Calculated properties

We ran HSE06 hybrid DFT on a Zr–S defect pair (Zr_Hf–S_O) in monoclinic HfO₂ (charge -1, spin 1/2, on the O site with 3 Hf at a mean 2.08 Å, about C1 symmetry, nucleus: S with 3 Hf at 2.37 to 3.06 Å, 1 Zr at 2.40 Å and 2 O at 2.68 to 2.70 Å, part of the defect, 2.4 Å from the atom with the most spin) (remark: the isotropic part lacks core polarization) and found that its ³³S Fermi contact hyperfine coupling is -5.32 MHz and its uniaxial hyperfine constant (A∥ − a)/2 of sulfur-33 is 0.33 MHz.
When a S–Ca defect pair (S_N–Ca_Ga) in wurtzite GaN (charge +1, spin 1/2, about Cs symmetry, nucleus: S with 3 Ga at 2.23 to 2.24 Å and 1 Ca at 2.53 Å, part of the defect, 3.55 Å from the atom with the most spin) is calculated with DD-PBE0 on HSE06 geometries (remark: the isotropic part lacks core polarization), the ³³S Fermi contact hyperfine coupling is -0.44 MHz and the uniaxial hyperfine constant (A∥ − a)/2 of sulfur-33 is 0.67 MHz.
When a substitutional S impurity at the O site in tetragonal rutile SnO₂ (charge +1, spin 1/2, about C2v symmetry, nucleus: S with 3 Sn at 2.36 to 2.40 Å, part of the defect and with the most spin) is calculated with r2SCAN on HSE06 geometries (remark: this charge is never the stable one; the isotropic part lacks core polarization), the ³³S Fermi contact hyperfine coupling is 60.8 MHz and the uniaxial hyperfine constant (A∥ − a)/2 of sulfur-33 is 70.0 MHz.
We ran HSE06 hybrid DFT on a Ti–S defect pair (Ti_Al–S_N) in wurtzite AlN (P6₃mc) (charge 0, spin 1, about C3v symmetry, nucleus: S with 3 Al at 2.20 Å and 1 Ti at 2.35 Å, part of the defect, 2.35 Å from the atom with the most spin) (remark: the isotropic part lacks core polarization) and found that its ³³S Fermi contact hyperfine coupling is -9.77 MHz and its uniaxial hyperfine constant (A∥ − a)/2 of sulfur-33 is -0.31 MHz.
We ran PBEsol on HSE06 geometries on S on Si's site next to interstitial H in diamond cubic Si (Fd-3m) (charge 0, spin 1/2, about C3v symmetry, nucleus: S with 3 Si at 2.33 to 2.34 Å, part of the defect, 2.33 Å from the atom with the most spin) (remark: the cell is far too small for this state; the isotropic part lacks core polarization) and found that its ³³S Fermi contact hyperfine coupling is 128 MHz and its uniaxial hyperfine constant (A∥ − a)/2 of sulfur-33 is 1.55 MHz.
We ran DD-PBE0 on HSE06 geometries on S on C's site next to S on C's site in C (Fd-3m) (charge -1, spin 1/2, about Cs symmetry, nucleus: S with 6 C at 1.66 to 2.10 Å and 1 S at 2.35 Å, part of the defect and with the most spin) (remark: the isotropic part lacks core polarization) and found that its ³³S Fermi contact hyperfine coupling is 245 MHz and its uniaxial hyperfine constant (A∥ − a)/2 of sulfur-33 is 26.8 MHz.
We ran PBEsol on HSE06 geometries on a substitutional S impurity at the O site in β-Ga₂O₃ (C2/m) (charge +3, spin 1/2, on the O site with 3 Ga at a mean 1.91 Å, about C1 symmetry, nucleus: S with 1 O at 1.58 Å and 2 Ga at 2.36 to 2.51 Å, part of the defect and with the most spin) (remark: this charge is never the stable one; the isotropic part lacks core polarization) and found that its ³³S Fermi contact hyperfine coupling is 21.2 MHz and its uniaxial hyperfine constant (A∥ − a)/2 of sulfur-33 is 56.9 MHz.